SevenNet-0+D3(BJ) (machine-learned potential) run on GdGaAl2O6 in Cm finished: energy of formation = -2.7 eV per atom
SevenNet-l3i5+D3(BJ) (machine-learned potential) run on BaSnGe2O7 in Imma finished: energy of formation = -1.8 eV per atom